Simulation summary

Crystal	Symmetry	System	Theory	Remark	EFS(H₂ dissociation, adjacent fragments, r²SCAN) [eV]
CsCl-type LaIn	Pm-3m	(110) surface	r²SCAN	on (110), next to In and La	-0.93
Al₇Ti₃ (510) surface	C2/m, no. 12	-	r²SCAN	on (510), next to Al and Ti	-1.33